HSE06 hybrid DFT run on L12 FePt3 (Pm-3m), +1.6% biaxial strain in the (001) plane, other dimensions held (remark: not the ground state) finished: lowest optical phonon at the zone centre (negative if imaginary) = 103.7 cm⁻¹
PET-OMat-S (machine-learned potential) run on Al₅As₄Sb (I4̄m2) finished: lowest optical phonon at the zone centre (negative if imaginary) = 59.49 cm⁻¹, mean lattice thermal conductivity at 300 K = 34.16 W/(m K), lattice thermal conductivity across the c axis at 300 K = 40.77 W/(m K), mean lattice thermal conductivity at 300 K with a single isotope of each element = 34.41 W/(m K)
PET-OMAD-S (machine-learned potential) run on SrGeNb2O8 (C2/m), -2% biaxial strain in the (001) plane finished: lowest optical phonon at the zone centre (negative if imaginary) = 45.48 cm⁻¹
HSE06+D3(BJ) run on PN₂F₅ (P1), at 1.5 GPa finished: lowest optical phonon at the zone centre (negative if imaginary) = 39.76 cm⁻¹
r2SCAN meta-GGA run on Al₂MgO₄ (Cmcm), +0.75% uniaxial strain along [100] finished: lowest optical phonon at the zone centre (negative if imaginary) = 114.6 cm⁻¹, mean electronic relative permittivity = 3.095, long-wavelength refractive index (mean over directions) = 1.759 [experimental value: unstrained Al2MgO4 (Fd-3m): electronic permittivity 3 (from n squared); unstrained Al2MgO4 (spinel, Fd-3m): refractive index 1.72 (visible light)]
PET-OMAD-S (machine-learned potential) run on BaCa2S3 (Immm) finished: lowest optical phonon at the zone centre (negative if imaginary) = -51.93 cm⁻¹
PET-OMAD-S (machine-learned potential) run on orthorhombic CuSrO₂, -1% biaxial strain in the (010) plane finished: lowest optical phonon at the zone centre (negative if imaginary) = 82.32 cm⁻¹
GAM run on GaIn₃N₂As₂ (Cm), +0.5% biaxial strain in the (010) plane finished: lowest optical phonon at the zone centre (negative if imaginary) = 54.09 cm⁻¹